GGA-PBEsol predicts that trigonal HfMgO6Sc2 [P-3m1, #164] has a hole mass (harmonic mean over directions) of 5.502 m_e.
r2SCAN meta-GGA predicts that B-O5Ta2 has a hole mass (harmonic mean over directions) of 3.905 m_e.
DFT-LDA predicts that KLiTe [P4/nmm] (+1.5% biaxial strain in the (001) plane) (remark: doubtful) has a hole mass (harmonic mean over directions) of 0.589 m_e.
WC predicts that monoclinic BiSbSe3 [Cc, #9] (+2% biaxial strain in the (100) plane, other dimensions held) (remark: doubtful: the gap is so narrow that the bands may be inverted) has a hole mass (harmonic mean over directions) of 0.599 m_e.
DFT-LDA gives YScTa2O8 [P2] (+0.5% biaxial strain in the (001) plane) a hole mass (harmonic mean over directions) of 2.117 m_e, an energy relative to the unstrained cell of 0.422 meV/atom and a mean in-plane stress, positive in tension of 1.188 GPa.
GGA-PBEsol predicts that AlInO3 [R3c] (-1.6% biaxial strain in the (0001) plane) has a hole mass (harmonic mean over directions) of 2.113 m_e, an energy relative to the unstrained cell of 8.123 meV/atom and a mean in-plane stress, positive in tension of -7.795 GPa.
r2SCAN meta-GGA predicts that Cd3ZnSe4 [P21] (+1.5% uniaxial strain along [001]) has a hole mass (harmonic mean over directions) of 0.282 m_e, an energy relative to the unstrained cell of 0.843 meV/atom and a uniaxial stress, positive in tension of 0.721 GPa.
BLYP predicts that tetragonal O3SrZr (+0.8% uniaxial strain along [001]) (remark: doubtful) has a hole mass (harmonic mean over directions) of 2.442 m_e.
TPSS predicts that PbTi2SnO6 [P4/mmm] (at 3 GPa) has a hole mass (harmonic mean over directions) of 0.385 m_e.
mBJ gives monoclinic CO3Tl2 [C2/m, #12] (+4.5% biaxial strain in the (010) plane) (remark: doubtful) a hole mass (harmonic mean over directions) of 1.681 m_e.
GGA-PBEsol predicts that rhombohedral AsCs4F [R-3m, #166] has a hole mass (harmonic mean over directions) of 1.349 m_e.
mBJ gives monoclinic CrCuO2 [C2/m, #12] (+0.5% biaxial strain in the (001) plane) (remark: doubtful) a hole mass (harmonic mean over directions) of 1.504 m_e.
GGA-PBEsol predicts that orthorhombic O2Si [C2221, #20] (-4.5% biaxial strain in the (100) plane, other dimensions held) (remark: doubtful) has a hole mass (harmonic mean over directions) of 2.306 m_e.
r2SCAN meta-GGA predicts that orthorhombic GeO6Si2 [C222, #21] (+2% biaxial strain in the (010) plane, other dimensions held) (remark: doubtful) has a hole mass (harmonic mean over directions) of 2.884 m_e.
r2SCAN meta-GGA gives hexagonal La2O2S [P-3m1] a hole mass (harmonic mean over directions) of 1.583 m_e.
r2SCAN meta-GGA predicts that tetragonal Ge3In2O6 [I4/mmm, #139] (remark: doubtful) has a hole mass (harmonic mean over directions) of 1.095 m_e.
vdW-DF-C09 predicts that Tl2MoO6 [P-31m] (remark: doubtful) has a hole mass (harmonic mean over directions) of 1.264 m_e.
GGA-PBEsol gives rocksalt AgBr (-1% biaxial strain in the (111) plane) (remark: doubtful) a hole mass (harmonic mean over directions) of 0.490 m_e. Measurements on unstrained AgBr (Fm-3m) find a hole mass of 1.1 m_e.
GGA-PBE gives trigonal C8HfSi7 [P3m1, #156] (remark: doubtful) a hole mass (harmonic mean over directions) of 0.841 m_e.
GLLB-SC predicts that a sheet of Ba2SnGeSe4 has a hole mass (harmonic mean over directions) of 0.258 m_e.
DFT-LDA gives monoclinic AlGaP2 [Cm, #8] a hole mass (harmonic mean over directions) of 0.332 m_e.
rev-vdW-DF2 gives orthorhombic Mo3Te8W [Pmm2, #25] (-1% uniaxial strain along [100]) (remark: doubtful) a hole mass (harmonic mean over directions) of 0.659 m_e.
rev-vdW-DF2 predicts that tetragonal MgO2Pb [P4mm, #99] (on the lattice of MgSnO2) has a hole mass (harmonic mean over directions) of 1.092 m_e.
r2SCAN meta-GGA predicts that trigonal CdTe2Zn [P3m1, #156] has a hole mass (harmonic mean over directions) of 0.284 m_e.